Calculated properties

TM gives RbLiZnO2 [#156] a hole conductivity effective mass (directional harmonic mean) of 1.287 mₑ.
r²SCAN gives K2TeCl4 [#139] a hole conductivity effective mass (directional harmonic mean) of 2.838 mₑ.
GGA-PBEsol gives NiPtO3 [#148] (remark: doubtful) a hole conductivity effective mass (directional harmonic mean) of 2.094 mₑ.
r²SCAN predicts that SrPb3Te4 [#65] (remark: doubtful) has a hole conductivity effective mass (directional harmonic mean) of 0.155 mₑ.